Calculated properties

With MACE-MPA-0 (machine-learned potential), we obtain for In2ZnGeO6 (P4/mmm, No. 123) a formation enthalpy of -1.12 eV per atom.
With SOGGA11, we obtain for SrTlO6I (P312) a cell volume per atom of 16.7 Å3/atom.